Calculated properties

| Formula | Symmetry | experiment | Functional | Result |
|---|---|---|---|---|
| rutile HfO2 | P42/mnm | HfO2 (phase not stated): smallest direct gap 5.9 eV | GGA-PBE | theoretical smallest valence-to-conduction band gap at the same k-point 4.053 eV |
| Zr6CoGa2 | P-62m, hexagonal | - | GGA-PBEsol | cell volume per atom 19.2 Å³/atom |